When C2NbMo3 (P-3m1) is calculated with PET-MAD-S 1.6 (machine-learned potential), the θD from elastic constants is 489.4 K. When tetragonal Y2ZnAl (P4/mmm) is calculated with PBEsol, the θD from elastic constants is 335.7 K. We ran PBEsol on triclinic BeCdGeSO3 (P1) and found that its θD from elastic constants is 390.4 K. When orthorhombic Rb2Cu2HfS4 (C222) is calculated with PBEsol, the θD from elastic constants is 241.0 K.